Computed values

crystal & case & functional & remark & result \\
\hline
O vacancy near the nitrided SiO$_2$/4H-SiC interface (polar faces) & nitrided SiO$_2$/4H-SiC(0001) interface 1 (Si face), 0.9 Å into the a-SiO$_2$, site coordinated by 2 Si & HISS & one site in one model; the same calculation in HSE06 missed its lab check & effective U for charge state +1 -0.46 eV \\
substitutional nitrogen impurity (N_O) in low-density (4.75 g cm⁻³) amorphous InGaZnO$_4$ & O site, original bond lengths 1.86 Å (Ga) and 1.96, 2.00, 2.07 Å (Zn) & DD-PBE0 & a learned potential made the glass; not checked against measurements, and a related check on crystals missed; a single hole may be bound too weakly; one site in one model & effective Hubbard correlation energy U of the defect 0.33 eV \\